Relaxed structures from a DFT study of chd adsorbed on Ru(0001) precovered with 11.8 H per nm²

They can include metastable forms and reference structures, such as a clean host or a free molecule. Learned potentials proposed many of the starting structures, and made any amorphous part.

A slab (C6H20Ru64), relaxed in rev-vdW-DF2 with the first 32 atoms held:
90
Lattice="10.8425 0 0 -5.4212 9.3898 0 0 0 25" pbc="T T F"
Ru 0 1.565 6
Ru 2.711 1.565 6
Ru 5.421 1.565 6
Ru 8.132 1.565 6
Ru -1.355 3.912 6
Ru 1.355 3.912 6
Ru 4.066 3.912 6
Ru 6.777 3.912 6
Ru -2.711 6.26 6
Ru 0 6.26 6
Ru 2.711 6.26 6
Ru 5.421 6.26 6
Ru -4.066 8.607 6
Ru -1.355 8.607 6
Ru 1.355 8.607 6
Ru 4.066 8.607 6
Ru 1.355 0.783 8.138
Ru 4.066 0.783 8.138
Ru 6.777 0.783 8.138
Ru 9.487 0.783 8.138
Ru 0 3.13 8.138
Ru 2.711 3.13 8.138
Ru 5.421 3.13 8.138
Ru 8.132 3.13 8.138
Ru -1.355 5.477 8.138
Ru 1.355 5.477 8.138
Ru 4.066 5.477 8.138
Ru 6.777 5.477 8.138
Ru -2.711 7.825 8.138
Ru 0 7.825 8.138
Ru 2.711 7.825 8.138
Ru 5.421 7.825 8.138
Ru 1.359 3.911 10.238
Ru 0.004 6.26 10.248
Ru 2.715 6.259 10.249
Ru 4.066 8.604 10.25
Ru 0.006 1.558 10.254
Ru 2.708 1.554 10.261
Ru 5.42 1.557 10.275
Ru 8.137 1.558 10.273
Ru -1.347 3.91 10.27
Ru 4.065 3.907 10.268
Ru 6.78 3.912 10.262
Ru -2.697 6.264 10.258
Ru 5.423 6.262 10.262
Ru -4.052 8.602 10.25
Ru -1.352 8.598 10.252
Ru 1.359 8.602 10.252
Ru 4.054 0.775 12.345
Ru 9.486 0.791 12.336
Ru 0.005 3.128 12.334
Ru 2.707 3.133 12.332
Ru 6.78 5.456 12.33
Ru 1.371 0.803 12.385
Ru 6.786 0.78 12.379
Ru 5.419 3.123 12.372
Ru 8.132 3.13 12.373
Ru 1.361 5.449 12.371
Ru -1.352 5.459 12.364
Ru 4.079 5.462 12.37
Ru -2.751 7.798 12.416
Ru 0.011 7.832 12.366
Ru 2.693 7.828 12.365
Ru 5.468 7.83 12.375
H 4.038 7.042 13.327
H 6.773 2.328 13.426
H -1.326 2.366 13.401
H 4.056 2.394 13.383
H -2.675 4.688 13.42
H 0.027 4.684 13.419
H 2.701 4.692 13.419
H 5.415 4.725 13.429
H 1.357 7.028 13.404
H -1.336 7.059 13.364
H 0.015 9.354 13.411
H 2.716 9.359 13.418
C 0.393 0.062 14.486
C -3.424 7.58 14.512
C 6.007 8.021 14.483
H 3.661 0.781 14.59
C 1.491 0.968 14.597
H 10.221 0.445 14.665
H -3.352 6.506 14.743
H 1.214 2.004 14.824
H 5.263 7.426 15.026
C 2.79 0.499 15.226
H -1.538 8.035 15.511
C -2.581 8.388 15.498
H 2.955 1.069 16.16
H -2.998 8.192 16.507

A slab (C6H20Ru64), relaxed in rev-vdW-DF2 with the first 32 atoms held:
90
Lattice="10.8425 0 0 -5.4212 9.3898 0 0 0 25" pbc="T T F"
Ru 0 1.565 6
Ru 2.711 1.565 6
Ru 5.421 1.565 6
Ru 8.132 1.565 6
Ru -1.355 3.912 6
Ru 1.355 3.912 6
Ru 4.066 3.912 6
Ru 6.777 3.912 6
Ru -2.711 6.26 6
Ru 0 6.26 6
Ru 2.711 6.26 6
Ru 5.421 6.26 6
Ru -4.066 8.607 6
Ru -1.355 8.607 6
Ru 1.355 8.607 6
Ru 4.066 8.607 6
Ru 1.355 0.783 8.138
Ru 4.066 0.783 8.138
Ru 6.777 0.783 8.138
Ru 9.487 0.783 8.138
Ru 0 3.13 8.138
Ru 2.711 3.13 8.138
Ru 5.421 3.13 8.138
Ru 8.132 3.13 8.138
Ru -1.355 5.477 8.138
Ru 1.355 5.477 8.138
Ru 4.066 5.477 8.138
Ru 6.777 5.477 8.138
Ru -2.711 7.825 8.138
Ru 0 7.825 8.138
Ru 2.711 7.825 8.138
Ru 5.421 7.825 8.138
Ru 0.004 1.564 10.238
Ru -1.351 3.912 10.249
Ru 1.36 3.912 10.248
Ru -2.701 6.254 10.247
Ru 2.709 1.562 10.271
Ru 5.426 1.564 10.263
Ru 8.139 1.561 10.266
Ru 4.063 3.916 10.259
Ru 6.785 3.916 10.261
Ru 0.004 6.255 10.251
Ru 2.719 6.251 10.255
Ru 5.421 6.254 10.251
Ru -4.062 8.597 10.253
Ru -1.354 8.6 10.274
Ru 1.364 8.602 10.273
Ru 4.08 8.597 10.261
Ru 1.357 0.78 12.336
Ru 9.5 0.784 12.329
Ru 5.423 3.109 12.33
Ru -2.7 7.834 12.338
Ru 2.728 7.821 12.341
Ru 4.072 0.78 12.371
Ru 6.785 0.775 12.375
Ru 0.005 3.102 12.371
Ru 2.715 3.11 12.365
Ru 8.129 3.116 12.369
Ru 4.111 5.449 12.414
Ru -1.328 5.478 12.364
Ru 1.354 5.484 12.366
Ru 6.736 5.481 12.379
Ru 0.001 7.823 12.378
Ru 5.417 7.843 12.385
H -2.675 4.691 13.333
H 2.69 0.016 13.403
H 8.152 0.048 13.382
H -1.335 2.345 13.416
H 1.341 2.334 13.421
H 4.046 2.343 13.418
H 6.795 2.376 13.427
H 0.006 4.68 13.405
H 2.696 4.716 13.362
H -1.349 7.009 13.418
H 1.353 7.009 13.408
H 0.015 9.373 13.427
C 4.767 5.236 14.516
C 6.184 5.661 14.485
C 6.393 7.089 14.485
H 3.134 7.849 14.604
C 5.305 8.008 14.597
H 4.683 4.163 14.744
H -3.429 7.46 14.662
H 5.595 9.04 14.824
H 6.922 5.055 15.025
C 4.004 7.555 15.234
H 2.887 5.713 15.512
C 3.934 6.053 15.502
H 3.855 8.124 16.17
H 4.346 5.848 16.511

A slab (C6H20Ru64), relaxed in rev-vdW-DF2 with the first 32 atoms held:
90
Lattice="10.8425 0 0 -5.4212 9.3898 0 0 0 25" pbc="T T F"
Ru 0 1.565 6
Ru 2.711 1.565 6
Ru 5.421 1.565 6
Ru 8.132 1.565 6
Ru -1.355 3.912 6
Ru 1.355 3.912 6
Ru 4.066 3.912 6
Ru 6.777 3.912 6
Ru -2.711 6.26 6
Ru 0 6.26 6
Ru 2.711 6.26 6
Ru 5.421 6.26 6
Ru -4.066 8.607 6
Ru -1.355 8.607 6
Ru 1.355 8.607 6
Ru 4.066 8.607 6
Ru 1.355 0.783 8.138
Ru 4.066 0.783 8.138
Ru 6.777 0.783 8.138
Ru 9.487 0.783 8.138
Ru 0 3.13 8.138
Ru 2.711 3.13 8.138
Ru 5.421 3.13 8.138
Ru 8.132 3.13 8.138
Ru -1.355 5.477 8.138
Ru 1.355 5.477 8.138
Ru 4.066 5.477 8.138
Ru 6.777 5.477 8.138
Ru -2.711 7.825 8.138
Ru 0 7.825 8.138
Ru 2.711 7.825 8.138
Ru 5.421 7.825 8.138
Ru 0.009 1.567 10.245
Ru 2.725 1.573 10.246
Ru 5.415 1.574 10.239
Ru 8.137 1.565 10.242
Ru -4.062 8.609 10.245
Ru 4.072 8.61 10.25
Ru -1.353 3.907 10.258
Ru 1.373 3.898 10.277
Ru 4.069 3.897 10.296
Ru 6.77 3.905 10.265
Ru -2.717 6.258 10.265
Ru 0.013 6.253 10.255
Ru 2.708 6.261 10.253
Ru 5.422 6.254 10.266
Ru -1.353 8.615 10.281
Ru 1.362 8.614 10.254
Ru 4.078 0.788 12.324
Ru 6.787 0.799 12.319
Ru 8.144 3.12 12.333
Ru 1.352 5.484 12.333
Ru 4.058 5.49 12.315
Ru 6.784 5.475 12.338
Ru 1.348 0.771 12.351
Ru 9.475 0.8 12.372
Ru -0.007 3.135 12.367
Ru -1.35 5.484 12.362
Ru -2.712 7.825 12.374
Ru 0.011 7.816 12.366
Ru 2.706 7.82 12.362
Ru 5.438 7.824 12.373
Ru 2.767 3.176 12.544
Ru 5.449 3.155 12.482
H 0.009 0.004 13.402
H 8.128 0.028 13.399
H 1.303 2.327 13.353
H 9.472 2.334 13.425
H -2.684 4.692 13.386
H 0.011 4.676 13.412
H 1.398 7.037 13.431
H 6.749 7.039 13.425
H -1.352 7.052 13.419
H 4.095 7.266 13.413
H 0.032 9.338 13.358
H -2.735 9.379 13.384
H 3.628 5.774 14.272
C 4.996 2.41 14.554
C 3.544 2.5 14.628
C 5.783 3.589 14.671
C 2.899 3.759 14.725
H 5.45 1.441 14.768
H 2.995 1.599 14.904
H 6.841 3.425 14.897
H 1.87 3.755 15.089
C 3.703 4.99 15.074
H 5.744 5.684 15.255
C 5.172 4.756 15.411
H 3.198 5.528 15.898
H 5.262 4.512 16.489
